| formula | space group | system | theory | remark | result |
|---|---|---|---|---|---|
| TlCr5Se8 | C2/m | neutral Tl interstitial, 28-atom cell, from the pure elements | r²SCAN+rVV10 | doubtful: it includes the strain energy of another functional's geometry | formation energy 0.78 eV |
| BaPdZn₂ | R3m, No. 160 | - | MACE-MPA-0 (machine-learned potential) | - | formation energy -0.44 eV/atom |
| RbK2Mn2F7 | I4/mmm | - | SCAN+rVV10 | not the ground state | largest spin moment on one atom 4.610 μB |
| BrCl₂Tl | Cm, No. 8 | - | DFT (LDA) | doubtful: it includes the strain energy of another functional's geometry | formation energy -0.85 eV/atom |
| MgS₃Te₂Zn₄(112̄0) surface | R3m, No. 160 | film 6.0 angstroms in thickness | DFT (LDA) | doubtful: it includes the strain energy of another functional's geometry | surface energy 0.44 J/m2 |
| CaZn₂ | P6₃/mmc, No. 194 | Mg_Zn center (6-fold site), site fraction 1/24 | DFT-r2SCAN | - | lattice constant a 5.574 Å; lattice constant c 8.836 Å; mean distance from the doped site to its 6 nearest neighbours 2.790 Å; change in volume per atom 1.710 % |
| BaGa₃Si | I4mm, No. 107 | neutral Si_Ga center (4-fold site), 45-atom simulation cell | DFT-HSE06 | - | density of states within about 0.4 eV of the Fermi level 0.224 states/eV per atom |
| AsBeGeP | Cc, No. 9 | neutral Be_Ge center, 40-atom simulation cell | DFT-HSE06 | - | computed widest gap near the Fermi level 1.243 eV; computed gap between filled and empty levels 0.000 eV |
| CaGaSiSr | Amm2, No. 38 | Na_Ca center, site fraction 1/7 | DFT-r2SCAN | - | lattice constant a 4.145 Å; lattice constant b 4.569 Å; lattice constant c 11.53 Å; mean distance from the doped site to its 7 nearest neighbours 3.285 Å; change in volume per atom -0.056 % |
| Al₂Au₃(100) surface | Pnma, No. 62 | film 6.0 angstroms in thickness | r²SCAN+D4 | - | density of states within about 0.2 eV of the Fermi level 0.349 states/eV per atom |
| tetragonal WO3 | P4/ncc | Pd substituting for W, 1 in 8 | r²SCAN+rVV10 | - | net spin moment of the cell 2 μB; largest spin moment on one atom 0.875 μB |
| Fe5Al2 | R-3m | - | PBEsol+DMFT | - | largest lasting moment of a d shell in the paramagnet 2.204 μB; largest instantaneous moment of a d shell 2.536 μB |
| strontium scandate | Fd3̄m, No. 227 | neutral V_Sr center, 56-atom simulation cell | DFT-HSE06 | - | net spin moment of the cell 2 μB |
| NOSbTh₂ | - | thin (100)-oriented layer, thickness ≈ 10 Å, Hf substituted for the outermost Th | DFT-PBEsol | - | computed band gap 0.00 eV |
| Ca₂InLaS₃Se | Pm, No. 6 | - | DFT-PBEsol | - | transverse speed of sound in a polycrystal 2.387 km/s; elastic Debye temperature 270.6 K |
| CsH₄KPd | I4̄m2, No. 119 | Rb_Cs center, site fraction 1/4 | MS1 | - | computed widest gap near the Fermi level 2.843 eV; computed gap between filled and empty levels 2.843 eV |